Calculations on Cd at the Ca position in cubic calcium difluoride (CaF2) in Fm-3m with DFT-r2SCAN (remark: this charge state isn't settled) yield a closest cadmium–fluorine distance, charge state +1 of 2.26 Å and a Cd off-site displacement, q = +1 of 0.12 Å.